AM05 run on Sr4Sb2N, (100) film, about 10 Å thick (on the ordered crystal's own axes), with P for the outermost Sb finished: calculated energy gap = 0.00 eV
DFT-HSE06 run on Nb1 Sn1 Ta1(100) (space group I4mm), 7.0 Å thick film finished: calculated energy gap = 0.00 eV
r2SCAN+SOC run on Pd2 Sn3 Y3 (space group P-62m) finished: calculated energy gap = 0.00 eV
DFT-HSE06 run on Ir1 Ni1 Sc1 Ti1(110) (space group F-43m), 6.6 Å thick film finished: calculated energy gap = 0.00 eV
DFT-PBEsol run on Al3 In2 Sb5(100) (space group I-4m2), 6.7 Å thick film finished: calculated energy gap = 0.00 eV
DFT-r2SCAN run on Au1 Sb1 Sn4(001) (space group C2/c), 11.8 Å thick film finished: calculated energy gap = 0.00 eV
DFT-PBEsol run on CsZnAs (space group P-6m2) finished: calculated energy gap = 0.35 eV
HSE06+D3(BJ) run on Hf1 Se6 Sn1 Ta1 (space group Cm) finished: calculated energy gap = 0.00 eV